DFT results

Task: estimate the PET-OMat-S (machine-learned potential) result for Ge_Al (site 2 of 3) in ordered BeAl1.5Ga0.5O4 in Pm, No. 6 (1 out of 9).
Answer: substitution energy 4.68 eV

Task: estimate the LDA result for neutral V_Ba (8-fold site) in SnBa3S5 in I4/mcm, No. 140 (periodic cell with 36 atoms) (remark: doubtful: the moment doesn't fit the electron count, so bands are partly filled on this k-mesh).
Answer: net spin moment of the cell 1.75 μB and largest spin moment on one atom 0.383 μB

Task: estimate the CHGNet 0.3.0 (machine-learned potential) result for LiNbO3-type TaLiO3.
Answer: elastic constant C44 67.22 GPa, Poisson's ratio (Hill average) 0.248, longitudinal speed of sound in a polycrystal 5.177 km/s, transverse speed of sound in a polycrystal 2.996 km/s and elastic Debye temperature 446.1 K
In experiments on it, the C44 is 94 GPa (single crystal, 298 K), the Poisson's ratio is 0.207 (trigonal, 298 K, Hill average of measured adiabatic single-crystal elastic constants), the longitudinal speed of sound is 6.19 km/s (acoustic velocity for backward Brillouin scattering), the transverse speed of sound is 3.514 km/s (trigonal, 298 K, Hill average of single-crystal elastic constants) and the Debye temperature is 527.6 K (trigonal, 298 K, from elastic constants, Hill average of measured adiabatic single-crystal elastic constants).

Task: estimate the PBEsol result for the (110) surface of SrCaPCl in P4/mmm (12.1 Å film).
Answer: electron affinity 2.81 eV

Q: What does MACE-MPA-0 (machine-learned potential) give for PbCsBrCl2 perovskite in P4/mmm, No. 123?
A: The shear modulus (Hill average) is 9.07 GPa, the Young's modulus (Hill average) is 23.78 GPa, the highest zone-centre vibration of the computed cell is 101.2 cm⁻¹, the Poisson's ratio (Hill average) is 0.311, the longitudinal speed of sound in a polycrystal is 2.844 km/s and the transverse speed of sound in a polycrystal is 1.489 km/s.

Task: estimate the PBE result for the (001) surface of rock-salt TaC in Fm-3m (17.9 Å film).
Answer: surface energy 1.49 J/m2
In the lab, TaC (phase not stated) shows a mean surface energy of 1.29 J/m² (1373 K).

Q: What does r2SCAN give for a (11-20)-oriented surface of θ-TaN (t_film = 4.4 Å)?
A: The surface energy is 3.51 J/m2.

Task: estimate the Stillinger-Weber (force field) result for ordered Cd0.5Zn0.5Se in Pmn21, No. 31.
Answer: volume 25.1 Å³/atom